Calculated properties

[PET-OMAD-S (machine-learned potential)] BNbW(001) (#63), 4.7 Å thin film: E_surf = 3.8 J/m^2
[HSE] Al2LaRh(110) (#63), 11.8 Å thin film (remark: doubtful: it includes the strain energy of another functional's geometry): E_surf = 1.5 J/m^2
[PET-OMAD-S (machine-learned potential)] CNTaW(11-20) (#187), 4.4 Å thin film: E_surf = 3.2 J/m^2
[HSE] F6MoV(10-10) (#148), 7.4 Å thin film: E_surf = 0.9 J/m^2
[HSE] ordered MgIn0.8Al0.2(110) (#123), 6.8 Å thin film (remark: doubtful: it includes the strain energy of another functional's geometry): E_surf = 0.7 J/m^2
[HSE] TiV(001) (#129), 19.3 Å thin film (remark: doubtful: it includes the strain energy of another functional's geometry): E_surf = 1.5 J/m^2
[HSEsol] In2PtSc(001) (#63), 7.6 Å thin film (remark: doubtful: it includes the strain energy of another functional's geometry): E_surf = 1.5 J/m^2
[LDA] Ca3Ga4Mg2(110) (#12), 12.4 Å thin film (remark: doubtful: it includes the strain energy of another functional's geometry): E_surf = 1.1 J/m^2
[GGA-PBEsol] Al5CuY3(10-10) (#189), 6.0 Å thin film: E_surf = 1.5 J/m^2
[LDA] Cr4Mo3V2(10-10) (#164), 7.3 Å thin film (remark: doubtful: it includes the strain energy of another functional's geometry): E_surf = 3.7 J/m^2
[SevenNet-0 (machine-learned potential)] CaClFeO2(100) (#12), 18.7 Å thin film (remark: not the ground state): E_surf = 0.7 J/m^2
[SevenNet-l3i5 (machine-learned potential)] GeNbPt(11-20) (#187), 10.8 Å thin film: E_surf = 1.1 J/m^2
[SCAN+rVV10] KN2Ta(110) (#122), 6.1 Å thin film (remark: doubtful: it includes the strain energy of another functional's geometry): E_surf = 1.9 J/m^2
[HSE] ordered BaSe0.8Te0.2(100) (#71), 4.7 Å thin film: E_surf = 0.4 J/m^2
[GGA-PBEsol] BiLuO2(11-20) (#166), 3.4 Å thin film: E_surf = 0.9 J/m^2
[HSE] CuIrPdTi(110) (#216), 8.5 Å thin film (remark: doubtful: it includes the strain energy of another functional's geometry): E_surf = 2.1 J/m^2
[GGA-PBEsol] Cu2GeMgSe4(100) (#121), 8.6 Å thin film: E_surf = 0.8 J/m^2
[vdW-DF3-opt1] MgLaNO (Pca21), (100) surface, 14.2 Å film (remark: doubtful: it includes the strain energy of another functional's geometry): E_surf = 1.0 J/m^2
[PBEsol+U] high-pressure orthorhombic FeP4(110), 8.9 Å thin film (remark: doubtful: it includes the strain energy of another functional's geometry): E_surf = 1.4 J/m^2
[r²SCAN+SOC] AgAlY(10-10) (#189), 12.4 Å thin film (remark: doubtful: it includes the strain energy of another functional's geometry): E_surf = 1.4 J/m^2
[r²SCAN+D3(BJ)-ATM] ZnO (Pnma), (100) surface, 14.2 Å film: E_surf = 1.1 J/m^2
[HSE] NaCl-type CeO(001), 12.3 Å thin film (remark: doubtful: it includes the strain energy of another functional's geometry): E_surf = 1.1 J/m^2
[BEEF-vdW] La3Ni2RhSn3(10-10) (#189), 12.8 Å thin film (remark: doubtful: it includes the strain energy of another functional's geometry): E_surf = 1.1 J/m^2
[SCAN] Al2AsCuSe2(100) (#119), 9.9 Å thin film (remark: doubtful: it includes the strain energy of another functional's geometry): E_surf = 0.7 J/m^2
[GGA-PBEsol] ZnPbF6 (R-3), (10-10) surface, 7.6 Å film: E_surf = 0.6 J/m^2
[r²SCAN+D3(BJ)-ATM+SOC] AgCu3(110) (#74), 7.9 Å thin film (remark: doubtful: it includes the strain energy of another functional's geometry): E_surf = 1.8 J/m^2
[BEEF-vdW] Nb2Ru5Ta(100) (#55), 13.5 Å thin film (remark: doubtful: it includes the strain energy of another functional's geometry): E_surf = 2.8 J/m^2
[SevenNet-l3i5 (machine-learned potential)] C2CrMo3N2(11-20) (#156), 5.6 Å thin film: E_surf = 2.5 J/m^2
[N12] Sr3NBi (P63/mmc), (11-20) surface, 14.5 Å film (remark: doubtful: it includes the strain energy of another functional's geometry): E_surf = 0.6 J/m^2
[GGA-PBEsol] LaIrAl2 (R3m), (11-20) surface, 6.5 Å film: E_surf = 1.4 J/m^2
[r²SCAN] Cd2HgTe3(100) (#31), 4.6 Å thin film: E_surf = 0.2 J/m^2
[r²SCAN] Ba3SiO (Pnma), (001) surface, 3.7 Å film: E_surf = 0.5 J/m^2